Computed values

1. amorphous Al₂O₃ surface at a coverage of 7.2 OH per nm², surface Al atom (bonded to 5 O, and to N of the adsorbate; 1.9 Å below the adsorbate-free surface's top heavy atom) beside reacted Al(NMe2)3 (turned into C6H19AlN3 (with H from the slab, on Al and O)), coverage 0.90 per nm²: PBEsol ΔSCF on r²SCAN+rVV10 geometries (remark: its lab check passed, but had no case like this; one small patch, and a learned potential made the glass; the surface is metastable, as it has a lower form; its calibration, in a metal, may not carry over; other products may be lower) EB(Al 2p3/2) (adsorbate-free surface E_vac = 0, calibrated to one experimental line) 79.32 eV